Crystal; Method; Remark; Dissociation energy D_0 [eV]
the gas-phase dissociation YBr3⁻ → YBr2 + Br⁻; ωB97M-V//ωB97X-D3(BJ); not checked against measurements; 3.00